Computed values

According to r2SCAN, the undissociated screw dislocation in InP (F-43m, cubic) (dislocation with b = 1/2⟨110⟩ lying along ⟨110⟩, lowest-lying core structure located, periodic dipole model, 20 Å between cores) (remark: not checked against measurements) has a minimum bond angle at the core of 88 degrees, a widest bond angle at the dislocation core of 129 degrees, a lowest Voronoi volume change per atom with respect to the bulk, dislocation core of -5.7 % and a max. ΔV/V_bulk of the atomic Voronoi cells at the core of 9.8 %.